Computed values

DFT (PBEsol) predicts that Y3PdAg2 [P4/mmm] has an atomic volume of 22.2 Å3/atom.
SOGGA predicts that AlAuTe2 [#122] has an arithmetic mean of the Voigt and Reuss shear moduli of 19.51 GPa, an E_VRH of 52.73 GPa, a C11 of 76.12 GPa, a C12 of 50.62 GPa and a C13 of 51.25 GPa.
PET-OMAD-S (machine-learned potential) gives CdGeN2 [#166] a formation enthalpy of 0.68 eV/atom.
r2SCAN meta-GGA predicts that Zr3P2O3 [#63] has a formation enthalpy of -2.30 eV/atom.
r2SCAN meta-GGA gives As2O2S [#15] (remark: doubtful: it relaxed to a cell whose proportions differ from the given one's by over 8%) a formation enthalpy of -0.74 eV/atom.
DFT (PBEsol) predicts that NiVBaAs2 [#119] has a formation enthalpy of -0.75 eV/atom.
HSE12s gives Ru2MnTa [#123] an electronic DOS in a window of about ±0.4 eV centered on the Fermi energy of 0.374 states/eV per atom, a spin polarisation of the electronic states near the Fermi level of 61.10 % and a maximum spin magnetic moment on a single atom of 4.325 μ_B.
DFT (PBEsol) gives HfGeO4 [#119] a K0 of 187 GPa. As measured, HfGeO4 (I41/a) has a bulk modulus of 242 GPa.
HSE06 hybrid DFT predicts that Cu2Mg2Sr3As4 [#164] has a cell length a of 4.339 Å, a unit-cell edge length c of 15.93 Å, a calculated density of 4.718 g cm⁻³ and a mean nearest-neighbour distance of 2.747 Å.
r²SCAN+D3(BJ) gives VOBr [#59] (remark: doubtful: two programs disagree under rVV10) a maximum spin magnetic moment on a single atom of 1.645 μ_B.
r2SCAN meta-GGA gives AgBaO2 [#63] a calculated density of 6.407 g cm⁻³, a mean nearest-neighbour distance of 2.323 Å, a cell length a of 6.035 Å, a length of lattice vector b of 9.171 Å, a unit-cell edge length c of 5.192 Å and a mean distance between the silver site and the 4 closest atoms of 2.187 Å.
SCAN gives Ga3InPAs3 [#25] (remark: doubtful: it includes the strain energy of another functional's geometry) a formation enthalpy of -0.36 eV/atom.
DFT (PBEsol) gives V2ZrHfSi2 [#107] (on the lattice of HfZrNb2Si2) a lowest optical phonon frequency at Γ (imaginary shown as negative) of 114.2 1/cm.
HSE06 hybrid DFT gives Ru5CoTa2 [#139] (at 6 GPa) a calculated E_gap of 0.00 eV.
r2SCAN meta-GGA gives Ca2AlC4 [I4/mmm] an electronic DOS in a window of about ±0.2 eV centered on the Fermi energy of 0.521 states/eV per atom.
PET-MAD-S 1.6 (machine-learned potential) predicts that HfWAu8 [Cmmm] has a lowest optical phonon frequency at Γ (imaginary shown as negative) of 42.15 1/cm.